beta-Si3N4, antimony replacing nitrogen (Sb_N), N sublattice position coordinated by 3 Si atoms, mean separation 1.74 Å, total spin magnetization 0 μB (charge state -2), 1 μB (charge state -3)
functional: r²SCAN
remark: it has rearranged away from the named sites; one charge is never the lowest (negative U); such barriers missed their lab check, and real ones can be far lower
classical barrier to electron trapping by the defect in charge state -2, from configuration-coordinate curves: 0.07 eV
Marcus activation energy for electron capture by the defect in charge state -2: 0.07 eV

monoclinic HfO2, carbon–hydrogen defect pair (C_O–H_i), at the O site with 3 Hf neighbors (average distance 2.08 Å), spin moment 0 μB in the +3 charge state and 1 μB in the +2 charge state, with the +2 charge state in a metastable structure
functional: r²SCAN
remark: it has rearranged away from the named sites; one charge is never the lowest (negative U); from an extrapolated curve; such barriers missed their lab check, and real ones can be far lower
classical barrier to electron trapping by the defect in charge state +3, from configuration-coordinate curves: 0.00 eV
Marcus activation energy for electron capture by the defect in charge state +3: 0.01 eV

Si, vanadium interstitial, spin state with total moment 3 μB for defect charge +2 and 4 μB for defect charge +1
functional: HSE
remark: this level is far from its measurements; such barriers missed their lab check, and real ones can be far lower
classical hole capture barrier at charge +1 from the configuration coordinate diagram: 2.32 eV